Computed values

Task: estimate the LDA result for Na4ZnAs2 (space group R-3m).
Answer: conduction-band effective mass 0.15 m₀

Task: estimate the PBEsol+D3(BJ)-ATM result for Cd4SSe2Te (space group No. 115) (4 GPa) (remark: without LO-TO splitting).
Answer: highest Γ-point phonon frequency 298 cm-1

Q: What does HSE06 give for intermetallic Ir4Cu3 (space group No. 146) (remark: without LO-TO splitting)?
A: The highest Γ-point phonon frequency is 226 cm-1.

Q: What does PBEsol give for Cd2Mg3ZnS6 (cadmium magnesium zinc sulfide) (space group No. 1)?
A: The harmonic mean of the directional hole effective masses is 0.491 m₀, the arithmetic mean of the Voigt and Reuss shear moduli is 19.77 GPa, the isotropic Young's modulus in the Voigt–Reuss–Hill (VRH) scheme is 53.59 GPa, the maximum phonon frequency at Γ (simulation cell) is 356.3 cm-1, the CdZn2S3–CdMg2S3 mixing energy (Cc endmembers as reference) is 3.676 meV per atom and the Hill-averaged Poisson ratio is 0.355.

Q: What does PBEsol give for Cs2KMoCl6 (cesium potassium molybdenum chloride) (space group No. 225)?
A: The magnetic moment per atom is 0.30 Bohr magnetons per atom.

Q: What does PET-OMAD-S (machine-learned potential) give for Sc4Zn3AgSn4 (space group Imm2)?
A: The mean atomic volume is 19.5 Å³/atom.

Q: What does MACE-MPA-0 (machine-learned potential) give for HgZn3SeTe3 (space group No. 38)?
A: The arithmetic mean of the Voigt and Reuss shear moduli is 18.18 GPa, the isotropic Young's modulus in the Voigt–Reuss–Hill (VRH) scheme is 47.84 GPa, the Hill-averaged Poisson ratio is 0.315, the longitudinal sound speed in the polycrystalline material is 3.368 km/s, the isotropic aggregate V_S is 1.749 km/s and the Debye temperature from elastic constants is 187.6 K.

Task: estimate the PET-OMAD-S (machine-learned potential) result for RbY2InS4 (space group P-6m2).
Answer: ΔE_f -1.68 eV/atom

Task: estimate the PBEsol result for In5PSb4 (space group R3m) (remark: without LO-TO splitting).
Answer: highest Γ-point phonon frequency 291 cm-1

Task: estimate the r²SCAN result for NbSi2C3 (space group P63mc) (remark: doubtful).
Answer: phonon-induced electrical resistivity parallel to the basal plane at 300 K 189.9 micro-ohm cm, ρ_c (phonon-limited, 300 K) 282.6 micro-ohm cm, e-ph coupling constant 1.679 and conduction-electron mean free path at 300 K 0.936 nm

Q: What does HSE06 give for intermetallic Sc2NiTl (space group No. 123)?
A: The computed band-gap energy is 0.00 eV.

Q: What does HSE06 give for intermetallic Ta9SnPb2 (space group No. 12)?
A: The ΔE_f is 0.11 eV/atom.

Task: estimate the r²SCAN result for MgZn4Se5 (magnesium zinc selenide) (space group No. 119).
Answer: harmonic mean of the directional hole effective masses 0.346 m₀

Q: What does SCAN+rVV10 give for GaSb4P2As3 (space group No. 119)?
A: The ΔE_f is 0.23 eV/atom.

Task: estimate the MACE-MPA-0 (machine-learned potential) result for ScBiS2 (scandium bismuth sulfide) (space group No. 15) (-2.4% [010] uniaxial strain).
Answer: lowest optical-branch frequency at the BZ center (negative for an imaginary mode) 37.96 cm-1

Task: estimate the PET-OMat-S (machine-learned potential) result for Fe3Co4Ge (iron cobalt germanide) (space group No. 123) (2 GPa) (remark: without LO-TO splitting).
Answer: highest Γ-point phonon frequency 291 cm-1